DFT results

DD-RSH-CAM predicts that a neutral Ba vacancy in BaSnO3 in R-3 (40-atom cell) has a theoretical largest Eg near the Fermi energy of 2.877 eV, a theoretical energy of the lowest unoccupied state relative to the highest occupied state of 0.840 eV, a total magnetization of the cell of 2 μB and a largest local spin magnetic moment μ_spin of 0.481 μB. In experiments on undoped BaSnO3 (perovskite, Pm-3m), the band gap is 3.1 eV.